First-principles data

HSE06 on r2SCAN geometries gives a Ga atom (neighbours O at 1.81, 1.85 and 1.87 Å; nearest metal Ga at 3.10 Å; 1.8 Å from the defect) with the most spin in its sphere at an O vacancy (charge +1; the missing O was bonded to 1 In, 1 Ga and 2 Zn; nearest metals Ga at 1.8 Å, Zn at 2.1 Å, Zn at 2.1 Å, In at 2.7 Å and In at 3.2 Å) in glassy InGaZnO4 (remark: a learned potential made the glass; this form is never the stable one in HSE06) a local s spin magnetization inside the PAW sphere of 0.065 electrons, a p-orbital spin population in the atom's PAW sphere of 0.080 electrons and a d-orbital spin population in the atom's PAW sphere of 0.014 electrons.